DFT results

When the (101) surface of Y5Sn3 in I4/mcm (13.5 Å film) is calculated with PBEsol, the γ_surf is 1.06 J/m^2. When a (1 0 0)-oriented surface of monoclinic Au1 Cu2 In4 in C2/m (7.1 Å thick) is calculated with r2SCAN, the γ_surf is 0.89 J/m^2.